Calculated properties

the Boltzmann equation for a metal (on r2SCAN's electron-phonon coupling, with PBEsol's spin-orbit correction) predicts that B4 Ta2 Zr1 (Immm) has a r2SCAN electron mean free path at 300 K, including any spin-orbit correction of 24.5 nm, a resistivity due to electron-phonon scattering at 300 K of 12.14 μΩ·cm, a r2SCAN resistivity of a square wire of width 8 nm at 300 K, including any spin-orbit correction of 34.9 μΩ·cm, a Drude momentum relaxation time of electrons at 300 K in r2SCAN, with any spin-orbit coupling correction included of 31.3 fs, a maximum-to-minimum directional resistivity ratio from r2SCAN with any spin-orbit coupling correction of 1.29 and a minimum over directions of the phonon-limited resistivity ρ at 300 K (r2SCAN, with SOC correction if any) of 10.55 μΩ·cm.
phonons alone in r2SCAN, at 300 K gives Mg1 Pd12 Zr3 (P4/mmm) a r2SCAN electron mean free path at 300 K, including any spin-orbit correction of 25.8 nm and a r2SCAN electron-phonon resistivity at 300 K, SOC-corrected where applicable of 11.28 μΩ·cm.
the Boltzmann equation for a metal (on r2SCAN's electron-phonon coupling, with PBEsol's spin-orbit correction) gives PbSc4Te3 (I4/mmm) a r2SCAN electron mean free path at 300 K, including any spin-orbit correction of 5.2 nm, a r2SCAN electron-phonon resistivity at 300 K, SOC-corrected where applicable of 37.05 μΩ·cm, a r2SCAN resistivity of a square wire of width 8 nm at 300 K, including any spin-orbit correction of 49.4 μΩ·cm, a Drude momentum relaxation time of electrons at 300 K in r2SCAN, with any spin-orbit coupling correction included of 9.3 fs, a maximum-to-minimum directional resistivity ratio of 1.07 and a lowest principal resistivity ρ_min at 300 K (phonon scattering only) of 35.43 μΩ·cm.
the Boltzmann equation for a metal (on r2SCAN's electron-phonon coupling, with PBEsol's spin-orbit correction) predicts that Hf6CoSb2 (P-62m) has a r2SCAN electron mean free path at 300 K, including any spin-orbit correction of 3.3 nm, a r2SCAN electron-phonon resistivity at 300 K, SOC-corrected where applicable of 61.21 μΩ·cm, a r2SCAN resistivity of a square wire of width 8 nm at 300 K, including any spin-orbit correction of 28.5 μΩ·cm, a Drude momentum relaxation time of electrons at 300 K in r2SCAN, with any spin-orbit coupling correction included of 7.4 fs, a maximum-to-minimum directional resistivity ratio of 7.61 and a lowest principal resistivity ρ_min at 300 K (phonon scattering only) of 25.76 μΩ·cm.
phonons alone in r2SCAN, at 300 K gives N2 Ti3 (R-3c) a r2SCAN electron mean free path at 300 K, including any spin-orbit correction of 4.9 nm and a r2SCAN electron-phonon resistivity at 300 K, SOC-corrected where applicable of 44.70 μΩ·cm.
phonons alone in r2SCAN, at 300 K gives Mn5Si3-type Zr5Si3 a r2SCAN electron mean free path at 300 K, including any spin-orbit correction of 7.0 nm and a r2SCAN electron-phonon resistivity at 300 K, SOC-corrected where applicable of 38.58 μΩ·cm.
phonons alone in r2SCAN, at 300 K gives Rb1 S4 Y3 (P63/mmc) a r2SCAN electron mean free path at 300 K, including any spin-orbit correction of 3.2 nm and a r2SCAN electron-phonon resistivity at 300 K, SOC-corrected where applicable of 84.05 μΩ·cm.
phonons alone in r2SCAN, at 300 K gives Cd2 In1 Pd5 (I4/mmm) a r2SCAN electron mean free path at 300 K, including any spin-orbit correction of 22.2 nm and a r2SCAN electron-phonon resistivity at 300 K, SOC-corrected where applicable of 6.30 μΩ·cm.
phonons alone in r2SCAN, at 300 K gives ErB2C2 (P4/mbm) a r2SCAN electron mean free path at 300 K, including any spin-orbit correction of 9.6 nm and a r2SCAN electron-phonon resistivity at 300 K, SOC-corrected where applicable of 17.42 μΩ·cm.
phonons alone in r2SCAN, at 300 K predicts that B2 Nb1 Zr1 (Amm2) has a r2SCAN electron mean free path at 300 K, including any spin-orbit correction of 8.8 nm and a resistivity due to electron-phonon scattering at 300 K of 15.31 μΩ·cm.
phonons alone in r2SCAN, at 300 K gives HoRu2SiC (Cmcm) a r2SCAN electron mean free path at 300 K, including any spin-orbit correction of 4.9 nm and a resistivity due to electron-phonon scattering at 300 K of 37.80 μΩ·cm.
the Boltzmann equation for a metal (on r2SCAN's electron-phonon coupling, with PBEsol's spin-orbit correction) gives HfTaB4 (P6/mmm) a r2SCAN electron mean free path at 300 K, including any spin-orbit correction of 14.0 nm, a resistivity due to electron-phonon scattering at 300 K of 6.83 μΩ·cm, a r2SCAN resistivity of a square wire of width 8 nm at 300 K, including any spin-orbit correction of 16.7 μΩ·cm, a Drude momentum relaxation time of electrons at 300 K in r2SCAN, with any spin-orbit coupling correction included of 13.3 fs, a maximum-to-minimum directional resistivity ratio from r2SCAN with any spin-orbit coupling correction of 1.18 and a minimum over directions of the phonon-limited resistivity ρ at 300 K (r2SCAN, with SOC correction if any) of 6.47 μΩ·cm.
phonons alone in r2SCAN, at 300 K gives K1 Nb7 O9 (P4/mmm) a r2SCAN electron mean free path at 300 K, including any spin-orbit correction of 7.3 nm and a resistivity due to electron-phonon scattering at 300 K of 41.20 μΩ·cm.
the Boltzmann equation for a metal (on r2SCAN's electron-phonon coupling, with PBEsol's spin-orbit correction) gives TaMo (Cmmm) a r2SCAN electron mean free path at 300 K, including any spin-orbit correction of 10.3 nm, a resistivity due to electron-phonon scattering at 300 K of 7.29 μΩ·cm, a r2SCAN resistivity of a square wire of width 8 nm at 300 K, including any spin-orbit correction of 13.1 μΩ·cm, a Drude momentum relaxation time of electrons at 300 K in r2SCAN, with any spin-orbit coupling correction included of 11.2 fs, a maximum-to-minimum directional resistivity ratio from r2SCAN with any spin-orbit coupling correction of 1.14 and a minimum over directions of the phonon-limited resistivity ρ at 300 K (r2SCAN, with SOC correction if any) of 6.78 μΩ·cm.
the Boltzmann equation for a metal (on r2SCAN's electron-phonon coupling, with PBEsol's spin-orbit correction) predicts that VW7 (R-3m) has a r2SCAN electron mean free path at 300 K, including any spin-orbit correction of 21.8 nm, a r2SCAN electron-phonon resistivity at 300 K, SOC-corrected where applicable of 6.36 μΩ·cm, a r2SCAN resistivity of a square wire of width 8 nm at 300 K, including any spin-orbit correction of 13.7 μΩ·cm, a Drude momentum relaxation time of electrons at 300 K in r2SCAN, with any spin-orbit coupling correction included of 22.3 fs, a maximum-to-minimum directional resistivity ratio of 1.03 and a lowest principal resistivity ρ_min at 300 K (phonon scattering only) of 6.24 μΩ·cm.
phonons alone in r2SCAN, at 300 K gives Cd3 Pd5 (I4/mmm) a r2SCAN electron mean free path at 300 K, including any spin-orbit correction of 37.6 nm and a r2SCAN electron-phonon resistivity at 300 K, SOC-corrected where applicable of 6.73 μΩ·cm.